DFT results

* reaction Cu(dmap)2* → Cu(CH₃N(CH₃)CH₂C(CH₃)O)(dmap)* + H* on Al-terminated θ-CuAl₂(001) precovered with 2.7 CH₃CH(CH₂)CH₃ per nm², dmap being 1-dimethylamino-2-propoxide, 1.83 nm² cell, dmap: 1-dimethylamino-2-propoxide: optB88-vdW//rev-vdW-DF2 (remark: the same calculation in rev-vdW-DF2 missed its lab check on clean surfaces' barriers; the surface itself rearranges; the search may have missed a lower arrangement of the layer; it binds differently on the clean surface) energy of the transition state less that on the clean surface, both relative to the gas 0.35 eV